DFT results

Compound  Case  Method  Bond length from Pt to Cl [Å]  Shortest bond length from Pt to hydroxide [Å]  Longest bond length from Pt to hydroxide [Å]  Bond length from Pt to water [Å]
[PtCl(OH)2(H2O)]- in aqueous media  square planar, singlet  B3LYP-D4/C-PCM with no outer waters  2.358  1.992  2.026  2.122